DFT results

According to PBE0-D3(BJ)//ωB97X-D3(BJ), the gas-phase dissociation SiMe2(vinyl) → SiMe(vinyl) + CH3 (remark: not checked against measurements) has a BDE at 0 K of 2.78 eV.

According to B2GP-PLYP-D3(BJ)//ωB97X-D3(BJ), the gas-phase dissociation MoCl4(NEtMe) → MoCl3(NEtMe) + Cl (remark: not checked against measurements) has a BDE at 0 K of 2.48 eV.

According to B2GP-PLYP-D3(BJ)//ωB97X-D3(BJ), the dissociation of MnOBr₂ into MnBr₂ and O in the gas phase (remark: not checked against measurements; spin-contaminated) has a BDE at 0 K of 1.62 eV.

At the r2SCAN-D4//ωB97X-D3(BJ) level, the gas-phase dissociation SiCl2(OMe) → SiCl2 + OCH3 (remark: not checked against measurements) shows a BDE at 0 K of 3.11 eV.

According to r2SCAN-D4//ωB97X-D3(BJ), the gas-phase dissociation Ni(OH)(acac) → Ni(acac) + OH (acac: acetylacetonato) (remark: not checked against measurements) has a BDE at 0 K of 3.70 eV.

At the CCSD(T)//ωB97X-D3(BJ) level, the RhCl + OH dissociation channel of the isolated RhCl(OH) molecule (remark: not checked against measurements) shows a BDE at 0 K of 3.08 eV.

According to B2GP-PLYP-D3(BJ)//ωB97X-D3(BJ), the gas-phase dissociation AlF3(SMe2) → AlF2(SMe2) + F (remark: not checked against measurements) has a BDE at 0 K of 7.00 eV.

At the CCSD(T)//ωB97X-D3(BJ) level, the dissociation of AlCl₂(NSi₂H₆) into AlCl(NSi₂H₆) and Cl in the gas phase (remark: not checked against measurements) shows a BDE at 0 K of 5.04 eV.

According to r2SCAN-D4//ωB97X-D3(BJ), the dissociation of BHCl₂ into BHCl and Cl in the gas phase (remark: not checked against measurements) has a BDE at 0 K of 5.10 eV.

At the PBE0-D3(BJ)//ωB97X-D3(BJ) level, the gas-phase dissociation PH2(OtBu) → PH(OtBu) + H (remark: not checked against measurements) shows a BDE at 0 K of 3.09 eV.

At the ωB97M-V//ωB97X-D3(BJ) level, the gas-phase dissociation In(allyl)Me2 → In(allyl)Me + CH3 (remark: not checked against measurements) shows a BDE at 0 K of 2.69 eV.

At the r2SCAN-D4//ωB97X-D3(BJ) level, the dissociation of Si(SiH₃)Cl₃ into Si(SiH₃)Cl₂ and Cl in the gas phase (remark: not checked against measurements) shows a BDE at 0 K of 4.49 eV.

According to r2SCAN-D4//ωB97X-D3(BJ), the gas-phase dissociation B(SH)2 → B(SH) + SH (remark: not checked against measurements) has a BDE at 0 K of 3.84 eV.

According to PBE0-D3(BJ)//ωB97X-D3(BJ), the gas-phase dissociation InH(NMe3) → In(NMe3) + H (remark: not checked against measurements) has a BDE at 0 K of 2.48 eV.

According to PBE0-D3(BJ)//ωB97X-D3(BJ), the gas-phase dissociation HfMeCl → HfCl + CH3 (remark: not checked against measurements) has a BDE at 0 K of 3.12 eV.

At the B2GP-PLYP-D3(BJ)//ωB97X-D3(BJ) level, the gas-phase dissociation TaCl3(OEt) → TaCl3 + OEt (remark: not checked against measurements; a ground state's spin is unsure; a structure keeps a stray imaginary mode) shows a BDE at 0 K of 4.67 eV.